At the r2SCAN level, F_O in low-density a-InGaZnO4 (5.24 g/cm³) (charge -1, as a fluoride ion, with two electrons trapped near it, with F bonded to Ga at 1.96 Å, Zn at 2.11 Å, In at 2.47 Å) (remark: a learned potential made the glass) shows a highest harmonic LVM wavenumber of the defect in a rigid host of 335 1/cm and a Bader effective charge of that F of -0.80 e.
At the r2SCAN level, interstitial O in amorphous In-Ga-Zn oxide (In:Ga:Zn = 2:1:1) (charge -2, as an oxide ion, with O bonded to Zn at 2.02 Å, Ga at 2.04 Å, In at 2.12 Å, In at 2.44 Å) (remark: a learned potential made the glass) shows a highest harmonic LVM wavenumber of the defect in a rigid host of 554 1/cm and a Bader effective charge of that O of -1.33 e.
According to r2SCAN, the F_O defect in a-In-Ga-Zn-O with a cation ratio of In:Ga:Zn = 2:2:1 (+1 charge state, F as fluoride coordinated to three In atoms at 2.13, 2.21 and 2.42 Å) (remark: a learned potential made the glass) has a highest harmonic LVM wavenumber of the defect in a rigid host of 378 1/cm and a Bader effective charge of that F of -0.78 e.
At the r2SCAN level, substitutional F on the O site in amorphous Ga-Zn-O (Ga:Zn = 1:5) (charge -1, as a fluoride ion, with two electrons trapped near it, with F bonded to Zn at 2.00 Å, Zn at 2.06 Å) (remark: a learned potential made the glass; the ion has left its site, so it's more like an interstitial near a neutral vacancy) shows a highest harmonic LVM wavenumber of the defect in a rigid host of 378 1/cm and a Bader effective charge of that F of -0.80 e.
At the r2SCAN level, the Cl_O defect in a-In-Ga-Zn-O with a cation ratio of In:Ga:Zn = 1:3:2 (charge -1, as a chloride ion, with two electrons trapped near it, with Cl bonded to Zn at 2.39 Å, Ga at 2.64 Å) (remark: a learned potential made the glass; the ion has left its site, so it's more like an interstitial near a neutral vacancy) shows a highest harmonic LVM wavenumber of the defect in a rigid host of 209 1/cm and a Bader effective charge of that Cl of -0.69 e.
At the r2SCAN level, F interstitial in 1:1:2 (In:Ga:Zn) amorphous In-Ga-Zn oxide (charge -1, as a fluoride ion, with F bonded to Zn at 2.05 Å, Zn at 2.36 Å, In at 2.53 Å) (remark: a learned potential made the glass) shows a highest harmonic LVM wavenumber of the defect in a rigid host of 299 1/cm and a Bader effective charge of that F of -0.82 e.
At the r2SCAN level, interstitial O in amorphous In-Zn-O with an In/Zn atomic ratio of 5/1 (charge -2, as an oxide ion, with O bonded to Zn at 2.14 Å, In at 2.20 Å, In at 2.23 Å, In at 2.27 Å) (remark: a learned potential made the glass) shows a highest harmonic LVM wavenumber of the defect in a rigid host of 456 1/cm and a Bader effective charge of that O of -1.30 e.
At the r2SCAN level, interstitial O in amorphous Ga-Zn oxide (Ga:Zn = 5:1) (charge -2, as an oxide ion, with O bonded to Ga at 1.88 Å, Ga at 1.96 Å, Zn at 2.01 Å) (remark: a learned potential made the glass) shows a highest harmonic LVM wavenumber of the defect in a rigid host of 610 1/cm and a Bader effective charge of that O of -1.33 e.
At the r2SCAN level, F on O's site in amorphous Ga2O3 (charge +1, as a fluoride ion, with F bonded to Ga at 1.83 Å, Ga at 2.15 Å) (remark: a learned potential made the glass) shows a highest harmonic LVM wavenumber of the defect in a rigid host of 495 1/cm and a Bader effective charge of that F of -0.78 e.
At the r2SCAN level, F interstitial in 4:2:3 (In:Ga:Zn) amorphous In-Ga-Zn oxide (charge -1, as a fluoride ion, with F bonded to In at 2.23 Å, In at 2.25 Å, Zn at 2.49 Å) (remark: a learned potential made the glass) shows a highest harmonic LVM wavenumber of the defect in a rigid host of 361 1/cm and a Bader effective charge of that F of -0.81 e.
At the r2SCAN level, amorphous In2O3 with one O atom replaced by F (charge +1, as a fluoride ion, with F bonded to In at 2.18 Å, In at 2.36 Å, In at 2.38 Å, In at 2.44 Å) (remark: a learned potential made the glass) shows a highest harmonic LVM wavenumber of the defect in a rigid host of 336 1/cm and a Bader effective charge of that F of -0.80 e.
At the r2SCAN level, interstitial O in amorphous In-Ga-O with an In/Ga atomic ratio of 2/1 (charge -2, as an oxide ion, with O bonded to Ga at 1.91 Å, Ga at 1.95 Å, In at 2.17 Å) (remark: a learned potential made the glass) shows a highest harmonic LVM wavenumber of the defect in a rigid host of 621 1/cm and a Bader effective charge of that O of -1.32 e.